Calculated properties

SOGGA gives Ni3PtPd8Tl4 (I4/mmm) a density of electronic states g(E) within roughly 0.4 eV on either side of the Fermi level of 1.012 states/eV per atom, a spin polarization near E<sub>F</sub> of -28.36 %, a highest spin magnetic moment among all atomic sites of 0.495 Bohr magnetons and an E<sub>mix</sub> (ref. PtPd<sub>2</sub>Tl and NiPd<sub>2</sub>Tl, both P4/mmm) of 3.659 meV/atom.
GGA-PBEsol predicts that Zr<sub>2</sub>Co<sub>2</sub>Sn (#127) has a calculated bandgap energy of 0.00 eV.
LDA predicts that sulfur on the iodine site (S<sub>I</sub>) in Rb<sub>3</sub>OI (#194) (1 in 6) has a calculated largest gap near E<sub>F</sub> of 0.998 eV and a calculated ε(lowest unoccupied) − ε(highest occupied) of 0.000 eV.
SevenNet-l3i5 (machine-learned potential) gives a neutral cesium monovacancy (V<sub>Cs</sub>) in Cs<sub>2</sub>TiSb<sub>2</sub> (#72) (30-atom cell, from the pure elements) an E<sub>form</sub> of 1.49 eV.
r²SCAN+SOC predicts that Pt<sub>2</sub>Sn<sub>5</sub> (#166) (remark: doubtful: it includes the strain energy of another functional's geometry) has a ΔH<sub>f</sub> of -0.29 eV atom⁻¹.
In experiments on undoped InN (zincblende, F-43m), the band gap is 0.61 eV (direct). HSE06 predicts that tellurium on the indium site (Te<sub>In</sub>) in zinc-blende InN (1 in 16) has a calculated largest gap near E<sub>F</sub> of 0.879 eV and a calculated ε(lowest unoccupied) − ε(highest occupied) of 0.000 eV.
HSE06+D3(BJ) gives a 2D sheet of HfPtSe<sub>3</sub>Te (#12) (1 layer) (remark: doubtful: it includes the strain energy of another functional's geometry) a ΔH<sub>f</sub> of -0.67 eV atom⁻¹.
PBEsol+D3(BJ) predicts that the (110) surface of MgCdSSe (P4/mmm) (10.9 Å film) (remark: doubtful: it includes the strain energy of another functional's geometry) has a γ<sub>surf</sub> of 0.70 J m⁻².
HISS gives a neutral Ge-on-As antisite (site 4 of 4) in a sheet of GeAs2 (48-atom cell) an ionization potential (IP) of 5.60 eV.
GGA-PBEsol gives FePd<sub>3</sub>Au (#15) a density of electronic states g(E) within roughly 0.4 eV on either side of the Fermi level of 0.811 states/eV per atom, a spin polarization near E<sub>F</sub> of -44.11 % and a highest spin magnetic moment among all atomic sites of 3.267 Bohr magnetons.
GGA-PBEsol gives the (0001) facet of Ba<sub>2</sub>Sr<sub>7</sub> (#164) (12.3 Å film) a vacuum work function of 2.58 eV.
r²SCAN gives the (10-10) facet of In<sub>3</sub>PAs<sub>2</sub> (#164) (3.4 Å film) (remark: doubtful) a density of electronic states g(E) within roughly 0.2 eV on either side of the Fermi level of 0.448 states/eV per atom.